First-principles data

- W$_{2}$Mo (P-3m1, No. 164): DFT (r2SCAN) electronic DOS at the Fermi energy 0.44 per eV per atom
- La5Cu2Ag (I4/mcm): DFT (r2SCAN) electronic DOS at the Fermi energy 1.08 per eV per atom